Pb2HfTiO6 (lead hafnium titanium oxide) (space group P4mm, tetragonal); MACE-MPA-0 (machine-learned potential); elastic tensor component C11: 240.0 GPa; elastic tensor component C12: 75.05 GPa; elastic tensor component C13: 80.32 GPa; elastic tensor component C33: 103.8 GPa; elastic tensor component C44: -126.6 GPa
Mg2InGa3O8 (magnesium indium gallium oxide) (space group R-3m, rhombohedral), +1.6% biaxial strain in the (0001) plane, other dimensions held; DFT (PBEsol); me*: 0.26 m_e
SnBaO2S (space group P4/mmm, tetragonal), at 2.5 GPa; DFT (PBE); (V − V0)/V0: -2.719 %
WSnS3Se (space group P3m1); rev-vdW-DF2; a: 3.503 Å; unit-cell parameter c: 11.96 Å; calculated density: 6.238 g cm⁻³; nearest-neighbor distance averaged over all atoms: 2.523 Å
VNbTe5 (space group Amm2); DFT (PBEsol); average DOS within approximately ±0.2 eV of the Fermi level: 0.535 states/eV per atom; spin polarization ratio near the Fermi energy: 37.43 %; maximum local spin moment: 1.793 μB
W3MoS8 (tungsten molybdenum sulfide) (space group P-6m2, hexagonal); PBE+D3(BJ); me*: 0.56 m_e
SnZrSrBaO6 (space group F-43m, cubic); PET-OMAD-S (machine-learned potential); cell volume per atom: 14.0 A^3/atom
Ru3LaSiSb (space group P-6m2, hexagonal), +0.8% uniaxial strain along [1-100]; DFT (PBEsol); cell volume per atom: 18.1 A^3/atom
ZnIn2 intermetallic (space group I4/mcm, tetragonal), +2.4% uniaxial strain along [001]; DFT (PBE); cell volume per atom: 23.2 A^3/atom
InGa2P3 (space group R3), at 3 GPa; DFT (PBE); cell volume per atom: 21.7 A^3/atom
cubic NbN; DFT (PBEsol); formation energy from the elements: -1.41 eV per atom [expt.: NbN (phase not stated): formation enthalpy = -235.9 kJ/mol (298 K)]
W2S3Se, 2D form, -0.5% uniaxial strain in its plane, at right angles to a shortest lattice vector; r2SCAN meta-GGA (remark: doubtful); ionisation energy: 5.49 eV